Computed values

The $\mathrm{S_{O}}$-$\mathrm{O_{i}}$ associate in baddeleyite-type HfO$_{2}$ was studied in hybrid DFT (HSE06) (remark: S_O–O_i(0) has rearranged away from the named sites), where its association energy for neutral pair from neutral constituents (energy cost of separating the pair) equals 1.99 eV.